DFT results

PBEsol predicts that AsBaGaRh2 [I4mm] (-0.5% equibiaxial strain in (100)) has a lowest optical phonon at the zone centre (negative if imaginary) of 96.38 cm⁻¹. PBEsol gives AlGa2NSb2 [P3m1] a lowest optical phonon at the zone centre (negative if imaginary) of 37.58 cm⁻¹. PET-OMAD-S (machine-learned potential) predicts that Cu2GeHgSe2Te2 [Fmm2] (-1.6% equibiaxial strain in (010)) has a lowest optical phonon at the zone centre (negative if imaginary) of 29.40 cm⁻¹. CHGNet 0.3.0 (machine-learned potential) predicts that GaV [Cmcm] has a lowest optical phonon at the zone centre (negative if imaginary) of 49.06 cm⁻¹. r2SCAN+D3(BJ) gives Sb4Se3 [Pnma] a lowest optical phonon at the zone centre (negative if imaginary) of 14.35 cm⁻¹. r2SCAN predicts that YLu5WO12 [P1] has a lowest optical phonon at the zone centre (negative if imaginary) of 80.23 cm⁻¹, a mean electronic relative permittivity of 4.358 and a long-wavelength refractive index (mean over directions) of 2.087. PBEsol predicts that MgO3Zn2 [P3m1] (+1.5% equibiaxial strain in (0001)) has a lowest optical phonon at the zone centre (negative if imaginary) of 79.66 cm⁻¹. PBEsol predicts that SnTa2 [P63/mmc] has a lowest optical phonon at the zone centre (negative if imaginary) of -71.47 cm⁻¹. LDA gives CaSnO3 [R-3] a lowest optical phonon at the zone centre (negative if imaginary) of 154.5 cm⁻¹. GAM gives In3Al3P2Sb4 [P3m1] a lowest optical phonon at the zone centre (negative if imaginary) of 29.09 cm⁻¹. PBEsol predicts that AsNb3Si5 [C2] has a lowest optical phonon at the zone centre (negative if imaginary) of 141.3 cm⁻¹. PBEsol predicts that Y3FeSb [Pm-3m] (remark: doubtful) has a lowest optical phonon at the zone centre (negative if imaginary) of 71.64 cm⁻¹. PBEsol predicts that CN3V2W2 [Cmmm] has a lowest optical phonon at the zone centre (negative if imaginary) of -211.9 cm⁻¹. MACE-MPA-0 (machine-learned potential) gives MoMn2Al [Fm-3m] (-4.5% biaxial strain in the (001) plane, other dimensions held) a lowest optical phonon at the zone centre (negative if imaginary) of 227.1 cm⁻¹. r2SCAN predicts that AlAs5Ga4 [R3m] has a lowest optical phonon at the zone centre (negative if imaginary) of 46.36 cm⁻¹. HSE06 gives CaCdO2 [P4/mmm] a lowest optical phonon at the zone centre (negative if imaginary) of 137.2 cm⁻¹. PBEsol predicts that AgCuHfSe3 [Cmcm] has a lowest optical phonon at the zone centre (negative if imaginary) of 35.31 cm⁻¹. rVV10 predicts that Ta2NbVS8 [Pmm2] has a lowest optical phonon at the zone centre (negative if imaginary) of 21.61 cm⁻¹. PET-OMat-S (machine-learned potential) gives K2TeS2 [Cmc21] a lowest optical phonon at the zone centre (negative if imaginary) of 46.36 cm⁻¹. rVV10 predicts that Br2ClNbO [C2] (uniaxial ε_[100] = -2.4%, ε⊥ = 0) has a lowest optical phonon at the zone centre (negative if imaginary) of 42.73 cm⁻¹. HISS gives WPtCd [P4/nmm] a lowest optical phonon at the zone centre (negative if imaginary) of 23.96 cm⁻¹. PBEsol predicts that AlHfIr2Y [I-4m2] has a lowest optical phonon at the zone centre (negative if imaginary) of 90.16 cm⁻¹. rVV10 predicts that CdISb [P21/m] (remark: doubtful: differences from other cells or methods may come from unequal k-meshes, smearings or other settings) has a lowest optical phonon at the zone centre (negative if imaginary) of 10.41 cm⁻¹. PBEsol gives CuPb2S3 [Immm] a lowest optical phonon at the zone centre (negative if imaginary) of 32.90 cm⁻¹. GFN1-xTB (tight binding) predicts that AlIn3NP3 [Cm] has a lowest optical phonon at the zone centre (negative if imaginary) of 42.08 cm⁻¹. SevenNet-0 (machine-learned potential) gives open-framework Si (Si24) (+1% equibiaxial strain in (010)) a lowest optical phonon at the zone centre (negative if imaginary) of 54.33 cm⁻¹. r2SCAN gives AgHg2InSe4 [I-42m] (-2% equibiaxial strain in (001)) a lowest optical phonon at the zone centre (negative if imaginary) of 18.09 cm⁻¹. r2SCAN+D3(BJ) predicts that SbSeBr [P63mc] has a lowest optical phonon at the zone centre (negative if imaginary) of 20.98 cm⁻¹. r2SCAN gives Nb5Ti [Cmmm] (at 5 GPa) a lowest optical phonon at the zone centre (negative if imaginary) of 96.25 cm⁻¹. PBEsol predicts that Ga5AlN2P4 [P3m1] (+1.6% biaxial strain in the (11-20) plane) has a lowest optical phonon at the zone centre (negative if imaginary) of 49.93 cm⁻¹. r2SCAN gives AgSn2Te3 [Immm] (uniaxial [010] strain of +1%) a lowest optical phonon at the zone centre (negative if imaginary) of 29.04 cm⁻¹. rVV10 gives Se2Te [C2] (remark: doubtful: it relaxed to a cell whose proportions differ from the given one's by over 8%) a lowest optical phonon at the zone centre (negative if imaginary) of 100.1 cm⁻¹.